At the DFT (PBE) level, tetragonal WSi2 shows a density of states within about 0.4 eV of the Fermi energy of 0.133 states/eV per atom. According to DFT (PBEsol), Ag substituting for Au in TiAu4 [C2/m] (1 in 24) (remark: doubtful) has a density of states within about 0.4 eV of the Fermi energy of 0.488 states/eV per atom. According to DFT (PBEsol), rhombohedral titanium carbide Ti8C5 [R-3m] has a density of states within about 0.4 eV of the Fermi energy of 0.491 states/eV per atom. At the r2SCAN meta-GGA level, a neutral W vacancy (next to 8 W) in Nb2W3 [I4/mmm] (25-atom cell) shows a density of states within about 0.4 eV of the Fermi energy of 0.715 states/eV per atom. At the DFT (PBE) level, the point defect Mn(Sn) (site 2 of 2) in trigonal tin germanide SnGe2 [P3m1] (1 of 8 replaced) shows a density of states within about 0.4 eV of the Fermi energy of 0.194 states/eV per atom, a DOS spin polarization near E_F of 31.61 %, a M_tot per cell of 3.482 Bohr magnetons and a largest on-site spin moment of 3.231 Bohr magnetons. At the DFT (PBEsol) level, the point defect Ni(Ru) (site 2 of 4) in trigonal Ru-Co compound RuCo [P3m1] (6.25% Ni doping) shows a density of states within about 0.4 eV of the Fermi energy of 1.181 states/eV per atom, a DOS spin polarization near E_F of -3.48 %, a M_tot per cell of 17.78 Bohr magnetons and a largest on-site spin moment of 1.444 Bohr magnetons. According to DFT (PBEsol), tetragonal zirconium nickel arsenide ZrNi4As2 [P42/mnm] has a density of states within about 0.4 eV of the Fermi energy of 0.719 states/eV per atom. At the r2SCAN+rVV10 level, hexagonal tantalum niobium carbide TaNb5C6 [P-6] shows a density of states within about 0.4 eV of the Fermi energy of 0.488 states/eV per atom. According to r2SCAN meta-GGA, monoclinic hafnium niobium nitride Hf3NbN4 [C2/m] has a density of states within about 0.4 eV of the Fermi energy of 0.314 states/eV per atom. According to DFT (PBE), vanadium incorporated on the Hf sublattice in tetragonal hafnium niobium oxide HfNbO4 [P-4m2] (1 of 4 replaced) has a density of states within about 0.4 eV of the Fermi energy of 0.610 states/eV per atom. At the r2SCAN+rVV10 level, trigonal TiPbS2Se2 [P3m1] shows a density of states within about 0.4 eV of the Fermi energy of 0.298 states/eV per atom. According to rev-vdW-DF2, the neutral point defect H(i) in trigonal ruthenium iron chloride RuFeCl6 [P-31m] (supercell of 24 atoms) has a density of states within about 0.4 eV of the Fermi energy of 0.755 states/eV per atom, a DOS spin polarization near E_F of -6.27 %, a M_tot per cell of 12.99 Bohr magnetons and a largest on-site spin moment of 3.550 Bohr magnetons.